Calculated properties

Al4 F17 Na5 (Immm) was studied in r²SCAN, where its D_calc equals 2.82 g cm⁻³, its decomposition energy (negative if stable) equals 71 meV atom⁻¹ and its cohesive energy Ec equals 4.84 eV per atom.
MgZn2BeTe4 (I-4) was studied in r²SCAN with spin-orbit coupling, where its uniaxial spin fraction at the CB edge (r2SCAN) equals 50 %, its overall weight of one spin axis in the CB-edge spin texture with the r2SCAN meta-GGA equals 50 % and its ΔE_valley (VBM, r2SCAN) equals 0.000 meV.